DFT results

compound	symmetry	method	average Se-site bond length (3 nearest neighbors) [Å]
monoclinic NbSe4W	Cm, #8	r²SCAN+rVV10	2.567
VTaSe4	P2/c	GGA-PBEsol	2.509
ZrTiSe4	C2/m	r²SCAN	2.617
monoclinic NbSe4Sn	C2/m, #12	r²SCAN+D3(BJ)	2.672
monoclinic Mo2NbSe8V	P2/m, #10	r²SCAN	2.524
monoclinic GeSe4Sn2Zn	Pm, #6	r²SCAN+rVV10	2.605
monoclinic CrMn2Se6	C2/m, #12	rev-vdW-DF2	2.473
monoclinic BrCrSe	C2/m, #12	r²SCAN+rVV10	2.470